1. Co2NbSn in Fm-3m: r²SCAN elongation of the equilibrium shape 1, flatness of the equilibrium shape 1, mean surface energy of the equilibrium shape 1.736 J/m², formation energy of a 5 nm particle 0.076 eV per atom, sphericity of the equilibrium shape 0.93
2. Y5Sn3 in P63/mcm: r2SCAN+rVV10 density 5.87 g/cm³, energy above competing phases -85 meV/atom, cohesive energy 4.91 eV/atom, states at Fermi level 0.51 per eV per atom
3. scandium copper antimonide (Sc<sub>3</sub>Cu<sub>3</sub>Sb<sub>4</sub>) in I-43d, no. 220, (211) facet: r²SCAN (remark: may be polar) surface energy 0.96 J/m2
4. Ca4InN in Cmcm: r2SCAN+rVV10 (remark: the magnetic order is undecided) net moment 0.02 μB/atom
5. intermetallic Y<sub>3</sub>Cu<sub>2</sub>Ga in Cmcm, no. 63: r2SCAN+rVV10 density 5.82 g/cm³, energy above competing phases 40 meV/atom, cohesive energy 4.43 eV/atom, states at Fermi level 0.74 per eV per atom
6. 2H-SiC in P63mc, Ag on Si's site: r2SCAN, against HSE06's band edges defect's donor level, below the conduction-band bottom 2.97 eV, defect's acceptor level, above the valence-band top 1.62 eV, defect's deepest level, from the nearer band edge 1.55 eV
7. chalcopyrite silver gallium sulfide(110) surface: GGA-PBEsol surface energy 0.42 J/m2
8. Br<sub>2</sub>CuSe<sub>6</sub> in P-1, no. 2: r²SCAN volume 27.5 Å³/atom